DFT results

Al2 Y3 Zn9 (C2/m, No. 12), Ge_Al, on 1 of 4 sublattice sites | DFT-r2SCAN | a-axis lattice constant 13.16 Å | unit-cell edge length b 9.475 Å | lattice constant c 4.208 Å | average distance from the impurity site to the 8 nearest atoms 2.765 Å | relative change in mean atomic volume 0.248 %
Co3PtNi2 (C2/m), (100) surface, 11.4 Å film | HSE12s | electronic DOS in a window of about ±0.2 eV centered on the Fermi energy 0.238 states/eV per atom | spin polarisation near the Fermi level -4.01 %
Ga2 Nb5 Sb1 (I4/mcm, No. 140), Nb_i⁰, cell size N_atoms = 32 | DFT-HSE06 | electronic DOS in a window of about ±0.4 eV centered on the Fermi energy 0.349 states/eV per atom
In1 Pd3 Ti2 (P-3m1, No. 164), Zr_Ti (next to 3 In, 8 Pd and 3 Ti), on 1 of 12 sublattice sites | DFT-PBEsol | electronic DOS in a window of about ±0.4 eV centered on the Fermi energy 0.935 states/eV per atom
CaNiCN (P4/nmm) | DFT-HSE06 | electronic DOS in a window of about ±0.2 eV centered on the Fermi energy 0.207 states/eV per atom
Mo3 Re1 S10 Ta1, isolated sheet | DFT-r2SCAN | CBM depth below vacuum 4.84 eV
Ca1 In7 Pd2 (I4/mmm, No. 139) | PET-OMat-S (machine-learned potential) | lowest ω_opt(Γ) (< 0 if imaginary) 42.70 cm-1
(110) Ba3 Cu1 In1 surface (C2/m, No. 12), 8.4 Å thick film | DFT-r2SCAN | work function Φ 2.08 eV